Task: estimate the r2SCAN+rVV10 result for monoclinic P21/c Hf0.5Zr0.5O2 with 6.25% cation-site Ga doping and 1.56% of O sites vacant for charge compensation (in-plane lattice fixed to the polar phase's (001) plane at 0% biaxial strain, most stable orientation of this phase, one Hf15Zr15Ga2O63 special quasirandom structure).
Answer: mean Bader charge on Ga atoms 1.99 e, mean Bader charge on Hf atoms 2.72 e, mean Bader charge on Zr atoms 2.68 e and mean Bader charge on O atoms -1.35 e

Q: What does r2SCAN+rVV10 give for rock salt-type GaN:Y (33.3% of cations) (stress-free, Ga32Y16N48 SQS supercell, one configuration)?
A: The mean Bader charge on Ga atoms is 1.60 e, the mean Bader charge on Y atoms is 2.02 e and the mean Bader charge on N atoms is -1.74 e.

Task: estimate the r2SCAN+rVV10 result for Zn-Ti co-doped wurtzite GaN with 16.7% Zn and 16.7% Ti on the cation sites ((0001) film, in-plane biaxial strain +2%, a single quasi-random Ga32Zn8Ti8N48 configuration).
Answer: mean Bader charge on Ga atoms 1.66 e, mean Bader charge on Zn atoms 1.12 e, mean Bader charge on Ti atoms 2.04 e and mean Bader charge on N atoms -1.63 e

Task: estimate the r2SCAN+rVV10 result for In-doped wurtzite GaN with In on 41.7% of cation sites (stress-free, Ga28In20N48 SQS supercell, one configuration).
Answer: mean Bader charge on Ga atoms 1.65 e, mean Bader charge on In atoms 1.56 e and mean Bader charge on N atoms -1.61 e

Q: What does r2SCAN+rVV10 give for wurtzite GaN with Mg on 8.33% of the cation sites and Ti on 8.33% of the cation sites ((0001) film at -2% biaxial strain, one quasi-random Ga40Mg4Ti4N48 cell)?
A: The mean Bader charge on Ga atoms is 1.67 e, the mean Bader charge on Mg atoms is 1.69 e, the mean Bader charge on Ti atoms is 2.04 e and the mean Bader charge on N atoms is -1.70 e.

Q: What does r2SCAN+rVV10 give for rocksalt-structured GaN with 16.7% of its cation sites taken by Mg and 16.7% by Zr (stress-free, Ga32Mg8Zr8N48 SQS supercell, one configuration)?
A: The mean Bader charge on Ga atoms is 1.71 e, the mean Bader charge on Zr atoms is 2.38 e, the mean Bader charge on Mg atoms is 1.72 e and the mean Bader charge on N atoms is -1.82 e.

Q: What does r2SCAN+rVV10 give for Sc-doped wurtzite GaN with Sc on 16.7% of cation sites ((0001) film, in-plane biaxial strain 0%, a single quasi-random Ga40Sc8N48 configuration)?
A: The mean Bader charge on Ga atoms is 1.65 e, the mean Bader charge on Sc atoms is 1.90 e and the mean Bader charge on N atoms is -1.69 e.

Q: What does r2SCAN+rVV10 give for layered hexagonal (held flat) GaN with Y on 8.33% of the cation sites (stress-free, one quasi-random Ga44Y4N48 cell)?
A: The mean Bader charge on Ga atoms is 1.69 e, the mean Bader charge on Y atoms is 2.00 e and the mean Bader charge on N atoms is -1.71 e.

Task: estimate the r2SCAN+rVV10 result for zinc blende Ga0.75Sc0.25N with Lu on 2.08% of the cation sites (stress-free, one quasi-random Ga35Sc12LuN48 cell).
Answer: mean Bader charge on Ga atoms 1.63 e, mean Bader charge on Sc atoms 1.88 e, mean Bader charge on Lu atoms 1.91 e and mean Bader charge on N atoms -1.70 e

Task: estimate the r2SCAN+rVV10 result for La-doped wurtzite GaN with La on 33.3% of cation sites ((0001) film, in-plane biaxial strain +2%, a single quasi-random Ga32La16N48 configuration).
Answer: mean Bader charge on Ga atoms 1.58 e, mean Bader charge on La atoms 1.83 e and mean Bader charge on N atoms -1.67 e

Q: What does r2SCAN+rVV10 give for h-BN-like GaN with 33.3% In substitution on the cation sublattice, layers constrained to be planar (in-plane lattice fixed to that of wurtzite (0001) at 0% biaxial strain, one Ga32In16N48 special quasirandom structure)?
A: The mean Bader charge on Ga atoms is 1.67 e, the mean Bader charge on In atoms is 1.63 e and the mean Bader charge on N atoms is -1.65 e.

Task: estimate the r2SCAN+rVV10 result for Sr-Ti co-doped wurtzite GaN with 12.5% Sr and 12.5% Ti on the cation sites (stress-free, Ga36Sr6Ti6N48 SQS supercell, one configuration).
Answer: mean Bader charge on Ga atoms 1.64 e, mean Bader charge on Ti atoms 2.03 e, mean Bader charge on Sr atoms 1.44 e and mean Bader charge on N atoms -1.66 e